trigonal Se₆Sn₂Zr (P-31m), 2D form, thickness 1 layer
functional: r2SCAN meta-GGA
calculated electronic band gap: 0.65 eV

MnGaAl (Amm2)
functional: AM05
average DOS within approximately ±0.4 eV of the Fermi level: 0.576 states/eV per atom
DOS spin polarization near E_F: 0.70 %
largest local spin magnetic moment μ_spin: 1.370 μ_B

cubic GeHfRu₂(110) surface (Fm-3m), 8.8 Å thick film
functional: HSE06 hybrid DFT
E_vac − E_F: 4.09 eV

orthorhombic CdLi₂O₄Si (Pmn2₁), Si-site Sb, 1 of 4 replaced
functional: HSE06 hybrid DFT
remark: doubtful: it includes the strain energy of another functional's geometry
ΔE_sub: 7.16 eV

rhombohedral CrRu₂Sn (R-3m), Cr-site vanadium, 1 of 8 replaced
functional: r2SCAN meta-GGA
DOS spin polarization near E_F: 11.48 %
total magnetization of the cell: 2.309 μ_B
largest local spin magnetic moment μ_spin: 2.748 μ_B

rhombohedral Al₄Rh₃(10-11) surface (R-3m), 10.7 Å thick film
functional: DFT (PBEsol)
specific surface energy: 2.04 J/m2

ZrCu2In, (110) film, about 9 Å thick, with Ag for the outermost Cu
functional: r2SCAN meta-GGA
E_vac − E_F: 4.60 eV

InGaAl10N10As2 (P1)
functional: HSE06 hybrid DFT
remark: doubtful
calculated electronic band gap: 0.27 eV